DFT results

We ran PBEsol0 on ordered Cu<sub>2</sub>HgSn<sub>0.5</sub>Ge<sub>0.5</sub>S<sub>4</sub> in Amm2 (remark: doubtful: it includes the strain energy of another functional's geometry) and found that its energy of mixing from Cu2HgSnS4 and Cu2HgGeS4 in the I-42m structure is 4.373 meV/atom.